Calculated properties

near-interface V_C for SiO2 on polar-face 4H-SiC (model 3), 3.8 Å from the SiO2/4H-SiC(0001) interface (Si face, interface 1), on the SiC side, site bonded to 4 Si
functional: HSE06
remark: one site in one model; this method missed its lab check; includes rebonding
fixed-geometry -1 → -2 level above the valence-band edge of 4H-SiC: 3.46 eV
E_relax after vertical transition (-1 → -2): 0.72 eV
fixed-geometry -2 → -1 level above the valence-band edge of 4H-SiC: 2.12 eV
E_relax after vertical transition (-2 → -1): 0.62 eV
mass-weighted distortion ΔQ (-1/-2): 2.3 amu^½ Å